{"compound": "chalcopyrite beryllium silicon nitride", "space_group": "I-42d, no. 122", "system": "substitutional lithium on the beryllium site (Li_Be), under the most favorable growth conditions for the defect", "method": "r2SCAN with HSE06 band edges", "remark": "further charges may be stable", "ΔE_f(q = 0) with the Fermi energy at the VBM [eV]": 2.71, "ΔE_f(q = -1) with the Fermi energy at the VBM [eV]": 4.06}
{"compound": "CuAu-ordered InAlAs2", "space_group": "P-4m2, no. 115", "system": "vacancy on the indium sublattice (V_In), under the most favorable growth conditions for the defect", "method": "r2SCAN+rVV10 with HSE06 band edges", "ΔE_f(q = -1) with the Fermi energy at the VBM [eV]": 3.52, "ΔE_f(q = -2) with the Fermi energy at the VBM [eV]": 4.26, "ΔE_f(q = -3) with the Fermi energy at the VBM [eV]": 5.41}